r²SCAN+rVV10 run on sp²-bonded a-BN, one He atom, lowest-energy interstitial site of one cell, centre 3.14 Å from the nearest pristine host atom, shortest contact with the host He···B 3.14 Å, static configuration (remark: the glass is a bond-switching model) finished: Bader charge of He = -0.01 e, largest displacement of an atom of the glass = 0.01 Å, strain energy of the glass = 0.00 eV
r²SCAN+rVV10 run on amorphous-phase Ga₂O₃, one He atom, lowest-energy interstitial site of one cell, centre 2.44 Å from the nearest pristine host atom, shortest contact with the host He···Ga 2.46 Å, static configuration (remark: a learned potential made the glass) finished: Bader charge of He = -0.03 e, largest displacement of an atom of the glass = 0.25 Å, strain energy of the glass = 0.01 eV
r²SCAN+rVV10 run on organosilica glass (SiCOH) with equimolar CH3 and Si (model composition Si₂₂C₂₂O₃₃H₆₆), one He atom, guest at the saddle point, in the migration bottleneck of one glass model, centred 1.64 Å from the nearest atom before gas insertion, tightest contact He to H 2.29 Å (remark: the glass is a bond-switching model; the top is approximate, as no saddle converged) finished: Bader charge of He = -0.02 e, largest displacement of an atom of the glass = 1.03 Å, strain energy of the glass = 0.07 eV
r²SCAN (VASP) run on gallium arsenide (F-43m, #216), He in an interstitial site at the coherent twin boundary with (111) twin plane, rotation-type twin, total supercell charge 0 finished: Bader charge of He (on the lowest site in the fault) = -0.1 e, shortest He-Ga distance (on the lowest site in the fault) = 2.612 Å, Bader charge of He (far from the fault) = -0.1 e, shortest He-Ga distance (far from the fault) = 2.504 Å, relaxation volume (far from the fault) = 4.3 Å³
r²SCAN+rVV10 run on amorphous-phase HfSiO₄, one He atom, lowest-energy interstitial site of one cell, centre 2.7 Å from the nearest pristine host atom, shortest contact with the host He···O 2.72 Å, static configuration (remark: a learned potential made the glass) finished: Bader charge of He = -0.01 e, largest displacement of an atom of the glass = 0.02 Å, strain energy of the glass = 0.00 eV
r²SCAN+rVV10 run on amorphous-phase AlN, one He atom, TS for passage through one cell's bottleneck, a ring of 4 Al and 4 N, centre 1.69 Å from the closest atom of the undisturbed matrix, closest approach of He to Al 1.80 Å (remark: a learned potential made the glass; bonds of the glass change; counted from a lower form of the glass) finished: Bader charge of He = -0.10 e, largest displacement of an atom of the glass = 0.72 Å, strain energy of the glass = 0.39 eV
r²SCAN+rVV10 run on amorphous-phase HfO₂, one He atom, lowest-energy interstitial site of one cell, centre 2.31 Å from the nearest pristine host atom, shortest contact with the host He···O 2.39 Å, static configuration (remark: a learned potential made the glass) finished: Bader charge of He = -0.03 e, largest displacement of an atom of the glass = 0.09 Å, strain energy of the glass = 0.03 eV
r2SCAN run on indium nitride (P6₃mc, #186), interstitial helium at an IDB*-type inversion domain boundary on the (10-10) plane, defect charge of 0 finished: Bader charge of He (on the lowest site in the fault) = -0.07 e, distance from He to its nearest atom (on the lowest site in the fault) = 2.388 Å, Bader charge of He (far from the fault) = -0.07 e, distance from He to its nearest atom (far from the fault) = 2.354 Å, relaxation volume (far from the fault) = 3.0 Å³
r²SCAN+rVV10 run on Si₃₀C₁₀O₅₅H₃₀ model of organosilicate glass (SiCOH) with a methyl-to-silicon ratio of 1:3, one He atom, lowest-energy interstitial site of one cell, centre 2.77 Å from the nearest pristine host atom, shortest contact with the host He···H 2.79 Å, static configuration (remark: the glass is a bond-switching model) finished: Bader charge of He = -0.01 e, largest displacement of an atom of the glass = 0.03 Å, strain energy of the glass = 0.00 eV
r²SCAN+rVV10 run on amorphous Al2SiO5, one He atom, at one cell's bottleneck, in a ring of 3 Al, 3 Si and 6 O atoms, centred 1.71 Å from the nearest atom of the undisturbed glass, closest contact He to O 2.24 Å, at the transition state (remark: a learned potential made the glass) finished: Bader charge of He = -0.03 e, largest displacement of an atom of the glass = 0.56 Å, strain energy of the glass = 0.23 eV
r²SCAN+rVV10 run on amorphous-phase Zr₂Al₂O₇, one He atom, at one cell's bottleneck, in a ring of 2 Al, 2 Zr and 4 O atoms, centred 1.59 Å from the nearest atom of the undisturbed glass, closest contact He to Al 1.74 Å, at the transition state (remark: a learned potential made the glass; bonds of the glass change) finished: Bader charge of He = -0.06 e, largest displacement of an atom of the glass = 0.55 Å, strain energy of the glass = 0.82 eV
r2SCAN run on iridium (Fm-3m, #225), He in an interstitial site at the coherent twin boundary with (111) twin plane finished: Bader charge of He (on the lowest site in the fault) = -0.10 e, distance from He to its nearest atom (on the lowest site in the fault) = 1.716 Å, Bader charge of He (far from the fault) = -0.10 e, distance from He to its nearest atom (far from the fault) = 1.756 Å, relaxation volume (far from the fault) = 7.6 Å³
r²SCAN+rVV10 run on amorphous hydrogenated silicon carbide (a-SiC:H) containing 42 at.% hydrogen (Si₄₀C₄₄H₆₀ model), one He atom, lowest-energy interstitial site of one cell, centre 2.12 Å from the nearest pristine host atom, shortest contact with the host He···H 2.13 Å, static configuration (remark: the glass is a bond-switching model) finished: Bader charge of He = -0.02 e, largest displacement of an atom of the glass = 0.06 Å, strain energy of the glass = 0.00 eV
r²SCAN+rVV10 run on amorphous hydrogenated silicon nitride (SiN:H) with 20 atomic percent hydrogen (simulation cell Si₄₄N₆₂H₂₆), one He atom, activated complex at the bottleneck of one simulation box, ring composition Si8N8, nearest atom of the unperturbed glass 1.79 Å from the center, minimum guest–host separation r(He···H) = 1.99 Å (remark: the glass is a bond-switching model) finished: Bader charge of He = -0.04 e, largest displacement of an atom of the glass = 0.34 Å, strain energy of the glass = 0.14 eV
r²SCAN+rVV10 run on hydrogenated amorphous silicon carbonitride (SiCN:H) with 21% H (modelled as Si46N32C26H28), one He atom, at one cell's lowest site, centred 2.37 Å from the nearest atom of the undisturbed glass, closest contact He to H 2.39 Å, at rest (remark: the glass is a bond-switching model) finished: Bader charge of He = -0.02 e, largest displacement of an atom of the glass = 0.02 Å, strain energy of the glass = 0.00 eV
r2SCAN run on copper (Fm-3m, #225), Heᵢ, lowest-energy site, He coordinated by 4 Cu finished: Bader charge of He = -0.11 e, Bader volume of He = 3.9 Å³